At the r²SCAN level, CsAlH4 (Pnma) shows a n(Cs 5p) per atom summed over filled states of 6.0, an occupied Cs 5p band center relative to the valence band maximum of -6.14 eV, a n(Al 3p) per atom summed over filled states of 1.9, an occupied Al 3p band center relative to the valence band maximum of -0.38 eV, a n(H 1s) per atom summed over filled states of 1.3 and an occupied H 1s band center relative to the valence band maximum of -0.87 eV.